Calculated properties

The (20-21) surface of Zn3Ni2Ca (#191) (non-spin-polarized) was studied in r²SCAN, where its work function φ equals 4.00 eV.

Within the study of adsorption in HSE06 (starting from r2SCAN's structures), the (10-14) surface of ordered Hf0.5Zr0.5N (#166) is found to have an adsorption energy E_ads of O at the HSE06 level of -0.814 eV.

Mg2SiO4 (Fd-3m) was studied in a learned potential, on slabs that it relaxed and DFT didn't, where its ⟨γ⟩_Wulff (MLIP-relaxed slabs, not DFT-relaxed) equals 1.80 J/m2, its Wulff area fraction of the main facet family from slabs relaxed with a machine-learning potential but not with DFT equals 68 %, its flatness of the Wulff polyhedron based on surface slabs relaxed only with a machine-learned force field equals 1, its equilibrium morphology elongation (slabs optimised with an ML potential, not with DFT) equals 1 and its Wulff particle sphericity Ψ (surface slabs relaxed by a machine-learning force field, not DFT) equals 0.955.

Ta63SbN64 (Fm-3m) was studied in r²SCAN, where its ΔHf equals -0.94 eV/atom.